{"compound": "RbRhS₂", "space_group": "R3m", "method": "PBEsol+DMFT", "calculated band gap [eV]": 1.50}